Calculated properties

| formula | symmetry | system | functional | remark | result |
|---|---|---|---|---|---|
| orthorhombic Mo5V | Cmmm, orthorhombic | (100) face, t_film = 8.8 Å | r2SCAN | - | work function 4.58 eV |
| trigonal Ti3Se5Te | P31m, trigonal | - | r²SCAN+D3(BJ) | - | density 5.381 g/cm³; average distance from each atom to its closest neighbor 2.558 Å; unit-cell parameter a 6.188 Å; lattice constant c 6.197 Å; mean separation ⟨d⟩ between selenium and its 3 closest neighbors 2.548 Å |
| Ba3ScTa2O9 | P-3m1 | neutral O interstitial, 30-atom cell | WC | - | D(E) averaged from about 0.4 eV below to about 0.4 eV above EF 0.000 states/eV per atom |
| Li3BiO4 | P2/c | neutral O vacancy (5-fold site), 32-atom cell | PBEsol | - | calculated energy of the lowest unoccupied state relative to the highest occupied state 0.711 eV |
| monoclinic Si6CSn2Ge3 | C2, monoclinic | - | SevenNet-0 (machine-learned potential) | - | heat of formation 0.18 eV atom⁻¹ |
| orthorhombic Mo6NbTa5 | Immm, orthorhombic | (001) face, t_film = 20.3 Å | HSE06 | doubtful: it includes the strain energy of another functional's geometry | surface energy γ 2.99 J/m² |
| hexagonal VTe2 | P-6m2, hexagonal | Va_{V}^{0} (site 3 of 3), tellurium-rich, 36 atoms/cell | rVV10 | - | E_f 1.18 eV |
| trigonal AlGa5N4P2 | P3, trigonal | S_{N} (next to 1 Al and 3 Ga), 1/12 substitution | r2SCAN | - | unit-cell parameter a 5.971 Å; lattice constant c 5.608 Å; mean dopant-site bond length (CN = 4) 2.395 Å; relative variation of the volume per atom 4.038 % |
| monoclinic Ti2WSiC4 | Pm, monoclinic | B_{C} (next to 1 Si, 2 Ti and 1 W), 1/16 substitution | r2SCAN | - | D(E) averaged from about 0.4 eV below to about 0.4 eV above EF 0.308 states/eV per atom |
| rhombohedral HgCdS2 | R3m, rhombohedral | (11-20) face, t_film = 6.2 Å | r2SCAN | - | surface energy γ 0.38 J/m² |
| orthorhombic PbCuK2N6O12 | Fmmm, orthorhombic | v_{N}^{0}, 44-site supercell, all Δμ = 0 relative to the elemental phases | SevenNet-l3i5 (machine-learned potential) | - | E_f 1.27 eV |
| tetragonal scheelite VBiO4 | - | (101) face, t_film = 4.7 Å | r²SCAN+D3(BJ)-ATM | - | EA 3.40 eV |